{"formula": "Al6 As1 P5", "sg": "No. 115", "case": "uniaxially strained by +1.6% along [001]", "xc": "WC", "computed direct band gap [eV]": 1.408}